We ran r2SCAN+rVV10 on MgVI4 in R-3m (+1.2% uniaxial strain along [11-20]) and found that its calculated band gap Eg is 2.08 eV.
When CsLiCdO2 in P3m1 is calculated with WC, the electron effective mass m* is 0.26 mₑ.
When Cs2Li4BiSb in #25 is calculated with DFT (PBEsol) (remark: doubtful), the ε(0) is 12.1.
When HfB in #63 is calculated with DFT (PBEsol), the cell volume per atom is 12.7 Å3/atom.
We ran r2SCAN+SOC on ZrPt8 in I4/mmm and found that its calculated band gap Eg is 0.00 eV.
When Pb3STe2 in #164 is calculated with r2SCAN meta-GGA, the maximum phonon frequency at Γ (simulation cell) is 178.1 cm^-1.
When Sc4InYN6 in #12 is calculated with r2SCAN meta-GGA, the formation energy from the elements is -1.74 eV atom⁻¹.
We ran r2SCAN meta-GGA on NbV3Au3 in #183 (remark: not the ground state; doubtful) and found that its density is 12.20 g/cm³, its mean NN distance is 2.537 angstrom, its a-axis length is 5.228 angstrom, its lattice parameter c is 4.811 angstrom, its mean nearest-neighbor distance dNN(Nb) is 2.145 angstrom and its mean nearest-neighbor distance dNN(V) is 2.591 angstrom.
We ran evGW0@r2SCAN on AgGaCl3Br in #1 and found that its calculated band gap Eg is 6.07 eV.
We ran GW (G0W0@r2SCAN) on CuBC4N4 in #215 (-0.8% isotropic strain within the (001) plane) and found that its calculated Eg^dir is 5.286 eV.
When Cd2HgS2Se in #1 is calculated with HSE06+D3(BJ), the electron effective mass m* is 0.18 mₑ.
We ran HSE06 hybrid DFT on IrPt in #123 and found that its D(E) averaged from about 0.2 eV below to about 0.2 eV above EF is 1.046 states/eV per atom.